DFT results

Calculations on trigonal lanthanum zirconium gold germanide LaZrAu$_{2}$Ge$_{2}$ (P$\bar{3}$m1) with SevenNet-0 (machine-learned potential) yield a bulk modulus of 98 GPa. With MACE-MPA-0 (machine-learned potential), we obtain for tetragonal intermetallic Ti$_{2}$PdAu$_{3}$ (P4mm) a C$_{44}$ of 73.10 GPa and a Voigt-Reuss-Hill Poisson ratio ν$_{VRH}$ of 0.327. With SG4, we obtain for orthorhombic BaAsF (Cmcm) (-2% biaxial strain in the (001) plane) (remark: doubtful) a density of states within about 0.2 eV of the Fermi energy of 0.154 states/eV per atom. With PET-OMAD-S+D3(BJ) (machine-learned potential), we obtain for trigonal Mg$_{4}$GeSiO$_{8}$ (P3m1) a volume per atom of 10.5 Å^3/atom. With PBEsol+DMFT, we obtain for hexagonal tantalum zirconium vanadium nitride Ta$_{4}$ZrVN$_{6}$ (P$\bar{6}$) a calculated bandgap energy of 0.00 eV. Calculations on rhombohedral lanthanum tantalum arsenide LaTaAs$_{2}$ (R$\bar{3}$m) with rMS-RPBEl yield an E$_{f}$ of -0.85 eV/atom. With DFT (PBEsol), we obtain for tetragonal intermetallic PdNiCuSn (I$\bar{4}$m2) (remark: without LO-TO splitting) a maximum zone-center phonon frequency (no LO-TO splitting) of 219 cm-1. With HSE06 hybrid DFT, we obtain for cubic intermetallic Ir$_{2}$MgGa (Fm$\bar{3}$m) a calculated bandgap energy of 0.00 eV. Calculations on tetragonal intermetallic VIr$_{5}$ (P4/mmm) with DFT (PBEsol) yield a minimum optical phonon frequency ω$_{min}$ at the Γ point (imaginary modes negative) of 78.74 cm-1. With BEEF-vdW, we obtain for Ga3SbNAs3 (Amm2) a density of states within about 0.2 eV of the Fermi energy of 0.369 states/eV per atom. With PBE0, we obtain for spinel CdIn$_{2}$O$_{4}$ (+1% uniaxial strain along [001]) (remark: without LO-TO splitting) a maximum zone-center phonon frequency (no LO-TO splitting) of 610 cm-1. Calculations on Tl2PdHgBr6 (C2/m) with r2SCAN meta-GGA yield an electron effective mass m* of 1.38 mₑ.